Computed values

| Formula | Theory | Remark | Refractive index (1550 nm) |
|---|---|---|---|
| melt-quenched amorphous GaTe9 | r2SCAN with HSE06's shift | a learned potential made the glass | 4.661 |
| amorphous Ge29Ga28Te26Se17 | r2SCAN with HSE06's shift | a learned potential made the glass | 3.677 |
| melt-quenched amorphous germanium-antimony-tellurium (12 at.% Ge, 48 at.% Sb and 40 at.% Te) | r2SCAN with HSE06's shift | a learned potential made the glass | 5.435 |
| amorphous As11Te89 | r2SCAN with HSE06's shift | a learned potential made the glass | 4.960 |
| melt-quenched amorphous germanium-tellurium-selenium (49 at.% Ge, 33 at.% Te and 18 at.% Se) | r2SCAN with HSE06's shift | a learned potential made the glass | 4.436 |
| melt-quenched amorphous gallium-tellurium (19 at.% Ga and 81 at.% Te) | r2SCAN with HSE06's shift | a learned potential made the glass | 4.334 |
| amorphous Sb54Ge13Te33 | r2SCAN with HSE06's shift | a learned potential made the glass | 5.654 |
| melt-quenched amorphous germanium-tellurium-sulfur (15 at.% Ge, 17 at.% Te and 68 at.% S) | r2SCAN with HSE06's shift | a learned potential made the glass | 2.445 |
| melt-quenched amorphous germanium-tellurium-selenium (18 at.% Ge, 72 at.% Te and 10 at.% Se) | r2SCAN with HSE06's shift | a learned potential made the glass | 4.146 |
| amorphous As15Ge14Se51Te20 | r2SCAN with HSE06's shift | a learned potential made the glass | 2.926 |
| melt-quenched amorphous gallium-germanium-tellurium (7 at.% Ga, 13 at.% Ge and 80 at.% Te) | r2SCAN with HSE06's shift | a learned potential made the glass | 4.370 |
| melt-quenched amorphous germanium-tellurium-sulfur (36 at.% Ge, 39 at.% Te and 25 at.% S) | r2SCAN with HSE06's shift | a learned potential made the glass | 3.424 |
| melt-quenched amorphous silver-silicon-antimony-tellurium (5 at.% Ag, 23 at.% Si, 21 at.% Sb and 51 at.% Te) | r2SCAN with HSE06's shift | a learned potential made the glass | 4.343 |
| melt-quenched amorphous germanium-antimony-selenium (7 at.% Ge, 35 at.% Sb and 58 at.% Se) | r2SCAN with HSE06's shift | a learned potential made the glass | 3.244 |
| melt-quenched amorphous gallium-silicon-antimony-tellurium (27 at.% Ga, 19 at.% Si, 8 at.% Sb and 46 at.% Te) | r2SCAN with HSE06's shift | a learned potential made the glass | 3.546 |
| melt-quenched amorphous germanium-antimony-tellurium (7 at.% Ge, 38 at.% Sb and 55 at.% Te) | r2SCAN with HSE06's shift | a learned potential made the glass | 5.161 |
| melt-quenched amorphous germanium-selenium (31 at.% Ge and 69 at.% Se) | r2SCAN with HSE06's shift | a learned potential made the glass | 2.465 |
| amorphous As15Se61Te24 | r2SCAN with HSE06's shift | a learned potential made the glass | 3.304 |
| melt-quenched amorphous germanium-arsenic-selenium (29 at.% Ge, 34 at.% As and 37 at.% Se) | r2SCAN with HSE06's shift | a learned potential made the glass | 3.483 |
| melt-quenched amorphous germanium-antimony-selenium (37 at.% Ge, 19 at.% Sb and 44 at.% Se) | r2SCAN with HSE06's shift | a learned potential made the glass | 3.907 |
| melt-quenched amorphous germanium-arsenic-antimony-selenium (28 at.% Ge, 26 at.% As, 15 at.% Sb and 31 at.% Se) | r2SCAN with HSE06's shift | a learned potential made the glass | 4.118 |
| amorphous Si35Ge31Se34 | r2SCAN with HSE06's shift | a learned potential made the glass | 3.348 |
| melt-quenched amorphous gallium-germanium-tellurium (12 at.% Ga, 6 at.% Ge and 82 at.% Te) | r2SCAN with HSE06's shift | a learned potential made the glass | 4.333 |
| melt-quenched amorphous germanium-arsenic-tellurium (36 at.% Ge, 26 at.% As and 38 at.% Te) | r2SCAN with HSE06's shift | a learned potential made the glass | 4.571 |
| melt-quenched amorphous AsSe6S3 | r2SCAN with HSE06's shift | a learned potential made the glass | 2.501 |
| melt-quenched amorphous silver-germanium-tellurium (9 at.% Ag, 24 at.% Ge and 67 at.% Te) | r2SCAN with HSE06's shift | a learned potential made the glass | 5.017 |
| melt-quenched amorphous germanium-tellurium-selenium (7 at.% Ge, 20 at.% Te and 73 at.% Se) | r2SCAN with HSE06's shift | a learned potential made the glass | 3.216 |
| melt-quenched amorphous gallium-germanium-tellurium-selenium (9 at.% Ga, 30 at.% Ge, 31 at.% Te and 30 at.% Se) | r2SCAN with HSE06's shift | a learned potential made the glass | 3.556 |
| melt-quenched amorphous SiSb3Se6 | r2SCAN with HSE06's shift | a learned potential made the glass | 2.923 |
| melt-quenched amorphous germanium-tellurium-selenium (10 at.% Ge, 63 at.% Te and 27 at.% Se) | r2SCAN with HSE06's shift | a learned potential made the glass | 4.199 |
| melt-quenched amorphous tin-germanium-selenium (13 at.% Sn, 34 at.% Ge and 53 at.% Se) | r2SCAN with HSE06's shift | a learned potential made the glass | 3.437 |
| melt-quenched amorphous germanium-arsenic-tellurium (20 at.% Ge, 13 at.% As and 67 at.% Te) | r2SCAN with HSE06's shift | a learned potential made the glass | 4.240 |